Within r2SCAN, Fe on Si's site in alpha-Si3N4 in P31c (on the 6c site with 4 N neighbours at a mean 1.74 Å) (remark: this charge state isn't settled) is found to have a Q_Bader(Fe), q = +1 of 1.62 e.
Within r2SCAN with HSE06 band edges, a Ti interstitial defect (Tiᵢ) in zinc-blende GaAs in F-43m (remark: a lower state may be missing; a further charge may be stable) is found to have a maximum stable charge state, q_max of 2 e and a minimum stable charge q_min of 0.00 e.